DFT results

Crystal & Case & Method & Remark & Result \\
\hline
amorphous SiO2 with 4.1×10¹⁴ OH/cm² & reaction O-H* + MoO2Cl2 → O-MoO2Cl* + HCl at a full inhibitor layer of 1,2,4-triazole (bound by triazole + OH* → C2H2N3* + H2O; 3.4 per nm²), less one molecule per cell,, 1.45 nm² surface unit cell & rev-vdW-DF2//r²SCAN+rVV10 & not checked against measurements; one patch of a glass that a learned potential made; the slab has a lower form & ΔETS (vs. separated reactants) -0.03 eV; ΔE‡ (from the adsorbed state) 0.90 eV; ΔEr for non-interacting reactants going to non-interacting products 0.15 eV \\
AlN(0001) with 75% of the surface Al atoms bearing NH2 and 25% bearing NH3 & reaction N-H* + HfI4 → N-HfI3* + HI, surface cell area 1.00 nm², p = 10 Pa & transition-state theory on rev-vdW-DF2//r²SCAN+rVV10 & this method missed its lab check on sticking probabilities; the adsorbed by-product has given its proton to another atom; the polar slab has an unscreened field & log10 of the net turnover frequency in s⁻¹ at 150 °C, neglecting competing reactions 4.0; log10 of the net turnover frequency in s⁻¹ at 250 °C, neglecting competing reactions 3.9; log10 of the net turnover frequency in s⁻¹ at 350 °C, neglecting competing reactions 3.8; log10 of the net turnover frequency in s⁻¹ at 450 °C, neglecting competing reactions 3.2 \\
elemental silicon-I & niobium on a lattice site, charge 0, spin 1/2, about D2d symmetry, nucleus: Si with 3 Si at 2.34 to 2.35 Å and 1 Nb at 2.51 Å, 2.51 Å from the atom with the most spin, mean of 4 alike & HSE06 hybrid DFT & the isotropic part lacks core polarization & weakest principal silicon-29 hyperfine coupling 29.7 MHz; intermediate-magnitude principal value of the ²⁹Si hyperfine tensor 30.9 MHz; largest-magnitude principal component of A(²⁹Si) 34.8 MHz \\
the gas-phase reaction HfCp2Me2 + H2O → HfCpMe2(OH) + CpH & - & CCSD(T)//PBE0-D3(BJ) & not checked against measurements; the barrier from the reactants' complex may be much higher & ΔH‡ (298 K), one step, relative to separated reactants 94.8 kJ/mol \\
amorphous InGaZnO4 with a low mass density of 5.24 g cm⁻³ & In atom (with a share of the trapped electrons; neighbours O at 2.17, 2.23, 2.25 and 2.35 Å; nearest metal Ga at 2.70 Å; 1.94 Å from the defect) at an O vacancy (charge 0; the missing O was bonded to 1 In, 1 Ga and 1 Zn; nearest metals Ga at 1.5 Å, In at 1.9 Å, Zn at 3.0 Å, Zn at 3.4 Å and Zn at 3.7 Å) & HSE06 ΔSCF on r²SCAN geometries & not checked against measurements; a learned potential made the glass & In 3d binding energy relative to the average for indium in the defect-free film 0.14 eV \\
In-Ga-O in the amorphous phase (In:Ga at. ratio 2:1) & Ga atom (bonded to 4 O at 1.82 to 1.90 Å), pristine structure from quench run 2 & r²SCAN with semicore states & such values missed their lab check; a learned potential made the glass & ⁷¹Ga quadrupole coupling constant (C_Q) 17.5 MHz \\
the aqueous cleavage of the Ge-N bond of Ge(OH)3-NHGe(OH)3 (a cluster model of the oxidised surface of a nitride of Ge) by HCl & 3 further explicit waters, etchant at 1 mol/L, its parts already together, associative path & r²SCAN-D4/SMD//B3LYP-D4 & this method missed its lab check; the change with temperature is unreliable & log10(k_Eyring/s⁻¹) per bond at 80 °C with 1 mol/L pre-associated etchant 8.4 \\
gaseous GeOF⁺ & singlet, cation of: fluorooxogermanium & ωB97X-D3(BJ) & - & Ge–O interatomic distance 1.591 angstrom; Ge–F interatomic distance 1.644 angstrom; angle F-Ge-O 180 ° \\